Simulation summary

According to r²SCAN+U, O1-CoO2 (space group P-3m1) has a largest site-resolved magnetic moment of 1.04 μ_B, a saturation magnetisation μ_0M_s of 0.00 T and an energy gain of the FM state over the most stable alternative spin configuration of -18 meV per magnetic atom.